Formula; Symmetry; System; Functional; Substitution energy E_sub [eV]
Ni2CuSn; Amm2; germanium-on-tin substitution (site 1 of 2), 1 in every 8 substituted; PET-MAD-S 1.6 (machine-learned potential); -0.13